DFT results

With GGA-PBEsol, we obtain for monoclinic ordered BaNCSI0.5Cl0.5 in Pm (remark: doubtful) a mh* (harmonic average over directions) of 1.197 m_e. Calculations on a substitutional Bi impurity at the Te site (next to 3 Re) in rhombohedral Re3MoS4Te4 in R3m (substituted fraction x = 1/8) with GGA-PBE yield a lattice constant a of 7.285 Å, a cell length c of 17.53 Å, an avg. dopant–NN distance (3 neighbors) of 2.899 Å and an atomic volume change ΔΩ/Ω0 of 1.065 %. Calculations on monoclinic WGeSi in C2/m with GGA-PBEsol (remark: doubtful: it includes the strain energy of another functional's geometry) yield a ΔHf of -0.2 eV/atom. Calculations on monoclinic SnHfW2S8 in C2/m with PET-OMAD-S (machine-learned potential) yield a volume of 21 Å3/atom.